First-principles data

| Formula | Symmetry | Method | Remark | Energy of mixing ΔE_mix (reference states: Pb4S3Se and Pb4Te3Se, both in space group Pmmm) [meV atom⁻¹] |
|---|---|---|---|---|
| ordered PbTe0.5S0.25Se0.25 | #47 | SevenNet-0 (machine-learned potential) | doubtful: the cell and its end members may not have kept one structure | 39.77 |
| ordered PbTe0.25S0.5Se0.25 | #47 | LDA (VWN) | doubtful: it includes the strain energy of another functional's geometry | 43.55 |